Task: estimate the PET-OMat-S (machine-learned potential) result for ordered Ge0.2Si0.8C (space group Cm) (+4.5% biaxial strain in the (100) plane).
Answer: energy relative to the unstrained cell 45.78 meV/atom and mean in-plane stress, positive in tension 14.08 GPa

Task: estimate the MEAM (force field) result for omega-phase titanium (+3% biaxial strain in the (10-10) plane, other dimensions held).
Answer: energy relative to the unstrained cell 21.20 meV/atom and mean in-plane stress, positive in tension 6.331 GPa

Q: What does GFN1-xTB (tight binding) give for boron arsenide (space group P63/mmc) (+1% biaxial strain in the (0001) plane, other dimensions held)?
A: The energy relative to the unstrained cell is 5.734 meV/atom and the mean in-plane stress, positive in tension is 5.225 GPa.

Task: estimate the PET-MAD-S 1.6 (machine-learned potential) result for Cu2Zn (space group I4/mmm) (+2% biaxial strain in the (001) plane).
Answer: energy relative to the unstrained cell 2.001 meV/atom and mean in-plane stress, positive in tension 1.497 GPa

Q: What does GFN1-xTB (tight binding) give for Si2GeN4 (space group P1) (+1% uniaxial strain along [010])?
A: The energy relative to the unstrained cell is 0.690 meV/atom and the uniaxial stress, positive in tension is 2.014 GPa.

Task: estimate the PBE result for AgAuCu2 (space group Pmm2) (+1% biaxial strain in the (001) plane, other dimensions held).
Answer: energy relative to the unstrained cell 2.665 meV/atom and mean in-plane stress, positive in tension 2.658 GPa

Q: What does PBE+D3(BJ) give for vanadyl arsenate (space group Pmn21) (-2.25% biaxial strain in the (001) plane, other dimensions held)?
A: The energy relative to the unstrained cell is 6.146 meV/atom and the mean in-plane stress, positive in tension is -3.025 GPa.

Task: estimate the Stillinger-Weber (force field) result for Cd2S3Zn (space group C2) (+2% biaxial strain in the (001) plane).
Answer: energy relative to the unstrained cell 6.579 meV/atom and mean in-plane stress, positive in tension 2.272 GPa

Task: estimate the PET-OMAD-S (machine-learned potential) result for PdSi2Ti (space group P21/m) (+2.4% biaxial strain in the (100) plane).
Answer: energy relative to the unstrained cell 0.403 meV/atom and mean in-plane stress, positive in tension 0.619 GPa

Q: What does SevenNet-0 (machine-learned potential) give for RuVO4 (space group Cmmm) (-1% biaxial strain in the (001) plane) (remark: doubtful: it relaxed to a cell whose proportions differ from the given one's by over 8%)?
A: The energy relative to the unstrained cell is 1.414 meV/atom and the mean in-plane stress, positive in tension is -2.181 GPa.

Q: What does MACE-MPA-0+D3(BJ) (machine-learned potential) give for a sheet of PtO2 (+0.8% biaxial strain in its plane)?
A: The energy relative to the unstrained cell is 1.955 meV/atom and the mean in-plane stress, positive in tension is 1.328 N/m.

Task: estimate the PBEsol result for Ge2Sb2Te5 (space group Cm) (+1.2% biaxial strain in the (100) plane).
Answer: energy relative to the unstrained cell 2.499 meV/atom and mean in-plane stress, positive in tension 1.179 GPa

Task: estimate the r2SCAN+D4 result for ordered In0.5Ga0.5S0.25Se0.75 (space group P3m1) (-1% uniaxial strain along [11-20]) (remark: doubtful: it includes the strain energy of another functional's geometry).
Answer: energy relative to the unstrained cell 0.482 meV/atom

Q: What does rev-vdW-DF2 give for ordered GeS0.25Se0.75 (space group Pm) (-1% biaxial strain in the (001) plane)?
A: The energy relative to the unstrained cell is 1.606 meV/atom and the mean in-plane stress, positive in tension is -1.060 GPa.

Task: estimate the LDA result for ordered Sc0.5In0.5N (space group R-3m) (-2.4% biaxial strain in the (0001) plane).
Answer: energy relative to the unstrained cell 20.49 meV/atom and mean in-plane stress, positive in tension -12.14 GPa

Task: estimate the LDA result for Ni3GeSi2 (space group Pm) (-1% uniaxial strain along [001]) (remark: doubtful: the k-mesh, or the interpolation on it, may be too coarse).
Answer: energy relative to the unstrained cell 0.474 meV/atom and uniaxial stress, positive in tension -1.022 GPa